First-principles data

Crystal; Symmetry; System; Functional; Remark; Result
In-Ga-Zn oxide (amorphous, 5:1:6 metal atomic ratio); -; "In atom (with a share of the trapped electrons; neighbours O at 2.15, 2.21, 2.24 and 2.26 Å; nearest metal Zn at 2.72 Å; 4.64 Å from the defect) at an O vacancy holding one H (charge -1; as H on metal; the missing O was bonded to 1 In, 1 Ga and 2 Zn; nearest metals Zn at 1.9 Å, Ga at 1.9 Å, In at 2.2 Å, Zn at 2.3 Å and Zn at 3.4 Å)"; DFT (r2SCAN); "such values missed their lab check, which had only other elements; a learned potential made the glass; it may ionize in a larger cell; metals trap two of the electrons, and in HSE06 such forms are almost never as stable as charge +1"; "nuclear quadrupole interaction constant C_Q(¹¹⁵In) -132 MHz; EFG tensor asymmetry 0.54"
HI on Si-terminated tetragonal WSi2(112); -; -; rev-vdW-DF2; "this method missed its lab check on binding energies; some starts fell apart, so it may be short-lived"; "harmonic-oscillator adsorption free energy at 10 Pa, 200 °C 0.72 eV; harmonic-oscillator adsorption free energy at 10 Pa, 300 °C 0.93 eV; harmonic-oscillator adsorption free energy at 10 Pa, 400 °C 1.14 eV"
Ru; P63/mmc; substrate-free layer, 1.71 nm thick, parallel to the (0001) plane, 8 atomic layers, with 7.9 H atoms/nm² adsorbed in an ordered layer on the top face, 300 K, current along [11-20], by projection on atomic spheres; DFT (r2SCAN); -; "layer-resolved ballistic conductance fraction (layer 6 from the top) 11.1 %; layer-resolved ballistic conductance fraction (layer 7 from the top) 11.6 %; layer-resolved ballistic conductance fraction (layer 8 from the top) 16.5 %"
alpha-quartz O2Si; P3221; magnesium dopant on a silicon site adjacent to a sulfur dopant on an oxygen site, charge -2; DFT (r2SCAN); such values missed their lab check; "O 1s binding-energy shift from the defect-free crystal in the initial-state approximation (average of 2 atoms 2.4 Å from the defect center) -3.88 eV; initial-state O 1s BE shift vs. pristine bulk (one atom, 2.6 Å from defect center) -3.79 eV; initial-state Si 2p BE shift vs. pristine bulk (one atom, 2.6 Å from defect center) -2.16 eV; initial-state Si 2p BE shift vs. pristine bulk (one atom, 3.1 Å from defect center) -2.46 eV; initial-state O 1s BE shift vs. pristine bulk (one atom, 3.2 Å from defect center) -1.78 eV; initial-state O 1s BE shift vs. pristine bulk (one atom, 3.3 Å from defect center) -1.75 eV"
amorphous Al2O3 with 7.2×10¹⁴ OH/cm²; -; "tetrakis(dimethylamido)hafnium adsorbed on a full inhibitor layer of bis(dimethylamino)dimethylsilane (bound by SiMe2(NMe2)2 + H* → SiC4H12N* + C2H7N; 1.8 per nm²), less one molecule per cell,, 1.11 nm² cell"; r²SCAN+rVV10; "not checked against measurements; crowded by its periodic images; one patch of a glass that a learned potential made; the slab has a lower form"; molecular ΔE_ads (negative for binding) -1.51 eV
4H-CSi; -; silicon antisite on the carbon site adjacent to interstitial oxygen, 4H polytype, charge +2, C1 symmetry, local vibrational mode: the 3rd highest of 5, in a phonon gap; DFT (r2SCAN); -; modal KE fraction (nearby C, lower value of 2) 0.03
Cl at the Σ5 (210)[001] symmetric tilt grain boundary in fcc Rh; -; substituting for Rh, 1.24 solute atoms per nm²; LAK + Landauer transport; "the same calculation in r2SCAN missed its lab check on pure metals' clean boundaries; may not be converged"; "solute-induced increase in specific grain boundary resistance 0.077 fΩ m²; Sharvin-corrected specific resistance 0.379 fΩ m²; electron reflection coefficient R (mean) 47.3 %; area-normalised Landauer conductance, G/A 1.249 ×10¹⁵ S/m²"
initially bare rutile SnO2(110), after replacing 2.3 O per nm² by 2 Cl each; -; reaction O(surface) + Cl2(g) → 2 Cl(surface) + 1/2 O2(g), 1.29 nm² cell; rev-vdW-DF2//r²SCAN+rVV10; "not checked against measurements; sensitive to the slab's thickness"; integral reaction energy at this coverage, averaged from zero coverage -1.26 eV
reaction MoCp2* + H* → Mo(Cp)* + CpH* on Mo/Si-terminated tetragonal MoSi2(110); -; -; harmonic transition-state theory on r²SCAN+rVV10//rev-vdW-DF2; "the same calculation in rev-vdW-DF2 missed its lab check on barriers; the saddle is only one stage's, and another may be higher; DFT didn't follow the whole path"; "log10 of the forward rate constant in s⁻¹ at 200 °C, per site at unit coverages -2.4; log10 of the forward rate constant in s⁻¹ at 300 °C, per site at unit coverages 0.3; log10 of the forward rate constant in s⁻¹ at 400 °C, per site at unit coverages 2.2; log10 of the backward rate constant in site⁻¹ s⁻¹ at 300 °C and unit coverages -1.4"
Au; Fm-3m; 1/6[11-2](111) slip, under 2% compressive biaxial strain in the plane; PBEsol on r²SCAN geometries; not checked against measurements; "γ_usf with in-plane atomic positions held fixed and relaxation along the plane normal 46.3 mJ/m²; generalized stacking fault energy (GSFE) at the end of the slip path, relaxed only normal to the fault plane 5.0 mJ/m²"
underdense amorphous InGaZnO4 of density 5.53 g/cm³; -; O atom (neighbours Zn at 1.92 Å (which has 4 O), Zn at 1.96 Å (4 O), Zn at 2.01 Å (4 O), Ga at 2.08 Å (5 O)), defect-free, quenched sample 6; r²SCAN ΔSCF; "not checked against measurements; a learned potential made the glass"; O 1s BE shift vs. mean O BE of the defect-free film -0.03 eV
Hf(OEt)4 adsorbed on bare Mo(110); -; coverage 0.65 per nm², intact; rev-vdW-DF2; "the same calculation in r2SCAN+rVV10 missed its lab check; counts from the monomer, though the vapour can be largely dimers"; binding energy to the surface (negative if bound) -3.19 eV
hexagonal Laves phase Be2Mo; -; r2SCAN structure; LAK + Boltzmann transport with a constant mean free path; not checked against measurements; "Δρ⊥/ρ0 (orbital, averaged over three axes, Bλ = 100 T·nm) 3.1 %; Δρ⊥/ρ0 (orbital, averaged over three axes, Bλ = 1000 T·nm) 72 %; longitudinal orbital magnetoresistance Δρ/ρ at Bℓ = 100 T nm, averaged over three axes 1.5 %; longitudinal orbital magnetoresistance Δρ/ρ at Bℓ = 1000 T nm, averaged over three axes 23 %"
cubic AlP; -; interstitial magnesium, with the pure elements as reservoirs; rev-vdW-DF2 with HSE06 band edges; "a lower state may be missing; not checked against measurements"; "midgap formation energy 1.14 eV; stable charge state q at midgap EF 2 e"
bare Cu(111) surface; -; reaction EtSH → SH* + C2H5* (EtSH = ethanethiol), 0.88 nm² cell, gas at 10 Pa; transition-state theory on r²SCAN+rVV10; "this method missed its lab check on sticking probabilities; the product can fall back, so it assumes a further step that takes 1 s; with estimated vibrations"; "log10(net TOF / s⁻¹) at 150 °C, without competing reactions 0.1; log10(net TOF / s⁻¹) at 250 °C, without competing reactions -2.0; log10(net TOF / s⁻¹) at 350 °C, without competing reactions -3.7; log10(net TOF / s⁻¹) at 450 °C, without competing reactions -4.9"
isolated neutral Cl–Ge diatomic system; -; lowest electronic state found; scalar-relativistic r²SCAN; -; "HOMO level at 1.1 Å separation -2.53 eV; HOMO level at 1.2 Å separation -2.62 eV; HOMO level at 1.3 Å separation -2.75 eV; HOMO level at 1.4 Å separation -2.90 eV; HOMO level at 1.5 Å separation -3.08 eV; HOMO level at 1.6 Å separation -3.27 eV"